Simulation summary

Al3Co2Ir (space group P4/mmm), indium at the iridium position, 1 out of 4 by LDA -> electronic density of states near the Fermi level (within about 0.4 eV) 0.545 states/eV per atom, largest local magnetic moment (spin contribution) 0.000 μB
Co3NiSiGe (space group Pmn21) by r2SCAN -> electronic density of states near the Fermi level (within about 0.4 eV) 0.511 states/eV per atom, spin polarization around the Fermi energy -26.90 %, largest local magnetic moment (spin contribution) 1.166 μB
AlZr4C2Sb (space group P-6m2) by r2SCAN+D3(BJ)-ATM+SOC -> electronic density of states near the Fermi level (within about 0.4 eV) 0.391 states/eV per atom
AlAu3Y4 (space group Pmm2), copper at the gold position (site 1 of 3), 1 out of 12 by HSE06 -> electronic density of states near the Fermi level (within about 0.4 eV) 0.638 states/eV per atom
Sn3Ag8 (space group C2/m), antimony at the tin position (next to 11 Ag and 1 Sn), 1 out of 9 by HISS -> electronic density of states near the Fermi level (within about 0.4 eV) 0.244 states/eV per atom
Cu5Mg (space group F-43m), lead at the magnesium position, 1 out of 4 by HSE06 -> electronic density of states near the Fermi level (within about 0.4 eV) 0.257 states/eV per atom
Hf6C5O (space group C2/m), neutral carbon vacancy (site 2 of 3), 36-atom supercell by r2SCAN -> electronic density of states near the Fermi level (within about 0.4 eV) 0.197 states/eV per atom
Ni2In5Au3Ag2 (space group Imm2) by r2SCAN -> electronic density of states near the Fermi level (within about 0.4 eV) 0.372 states/eV per atom
Nb2TiGe2 (space group P4/mbm), neutral niobium vacancy, 30-atom supercell by LDA -> electronic density of states near the Fermi level (within about 0.4 eV) 0.525 states/eV per atom
hexagonal Nb5Ge3 by r2SCAN -> electronic density of states near the Fermi level (within about 0.4 eV) 0.680 states/eV per atom
Ir4Rh5 (space group I4/mmm), neutral O interstitial, 27-atom cell by r2SCAN -> electronic density of states near the Fermi level (within about 0.4 eV) 1.195 states/eV per atom
Zr2V3Ir (space group P63/mmc), Hf substituting for Zr, 25% Hf by PBEsol -> electronic density of states near the Fermi level (within about 0.4 eV) 1.034 states/eV per atom
Y8GeSe3S3 (space group R-3m), neutral sulfur vacancy, 30-atom supercell by HISS -> electronic density of states near the Fermi level (within about 0.4 eV) 0.392 states/eV per atom
ε-Ti2N (space group P42/mnm), Hf substituting for Ti, 25% Hf by optB88-vdW -> electronic density of states near the Fermi level (within about 0.4 eV) 0.527 states/eV per atom
Ni2B (dinickel boride) (space group I4/mcm), manganese at the nickel position, 1 out of 16 by LDA -> electronic density of states near the Fermi level (within about 0.4 eV) 0.661 states/eV per atom, spin polarization around the Fermi energy -2.68 %, total spin magnetic moment of the cell 3.049 μB, largest local magnetic moment (spin contribution) 2.331 μB
CrB-type PtHf by r2SCAN+SOC -> electronic density of states near the Fermi level (within about 0.4 eV) 0.453 states/eV per atom